Simulation summary

crystal, symmetry, case, method, remark, a_iso(¹¹B) [MHz], A_dip(¹¹B) (A∥ = A_iso + 2A_dip) [MHz]
cubic BN, "F-43m, cubic", "carbon substituting for nitrogen next to a nitrogen vacancy defect (CN–VN), charge -1, spin 1/2, about Cs symmetry, nucleus: B with 3 N at 1.53 to 1.60 Å, with the most spin", HSE06, in a test radical the isotropic part was over 25% off the all-electron value, 193, 20.5